Simulation summary

According to PBEsol, B substituting for N in ZrMoN2 in P-6m2 (1 in 18) has a density of states within about 0.4 eV of the Fermi level of 0.520 states/eV per atom.
At the r2SCAN level, a neutral aluminum vacancy (VAl) (site 2 of 2) in rhombohedral InAl4N5 in R-3m (calculated in a cell of 40 atoms) shows a net spin moment of the cell of 2.999 μB and a largest spin moment on one atom of 0.287 μB.
At the r2SCAN+D4 level, tetragonal In2GaSb3 in I-4m2 (remark: doubtful: it includes the strain energy of another functional's geometry) shows an energy of formation of -0.20 eV/atom.
At the PBE level, rhombohedral Zn2STe (11-20) in R3m (8.1 Å thick layer) shows an ionization energy of 5.47 eV.
According to PBE, L12 MnPt3 (111) (8.9 Å thick layer) has a largest spin moment on one atom of 3.908 μB.
According to HSE06@PBE, cubic Pb4Se3S in Pm-3m has a calculated band gap of 0.68 eV.
At the PBEsol level, a (110) film of Co (about 9 Å thick, with Cu for the outermost Co) shows a density of states within about 0.2 eV of the Fermi level of 1.073 states/eV per atom, a spin polarisation near the Fermi level of -68.99 % and a largest spin moment on one atom of 1.617 μB.
At the r2SCAN level, chalcopyrite-type ZnSnSb2 (110) (9.0 Å thick layer) (remark: doubtful: it includes the strain energy of another functional's geometry) shows a surface energy of 0.54 J/m2.
At the WC level, orthorhombic TaNbN2 (100) in Imm2 (5.9 Å thick layer) (remark: doubtful: it includes the strain energy of another functional's geometry) shows a surface energy of 3.37 J/m2.
At the PBEsol level, orthorhombic InB2N3 in Cmc21 shows a density of 6.071 g/cm³, a mean distance to the nearest neighbour of 1.685 Å, a lattice constant a of 8.689 Å, a lattice constant b of 4.955 Å, a lattice constant c of 4.535 Å and a mean distance from In to its 4 nearest neighbours of 2.141 Å.
According to r2SCAN, the (010) surface of TiPtSi2 in Pmn21 (5.5 Å film) has a work function of 4.14 eV.
According to rev-vdW-DF2, a scandium dopant on a hafnium site (ScHf) in trigonal HfSnS4 in P3m1 (on 1 of 4 sublattice sites) has a calculated widest gap near the Fermi level of 0.831 eV and a calculated gap between filled and empty levels of 0.000 eV.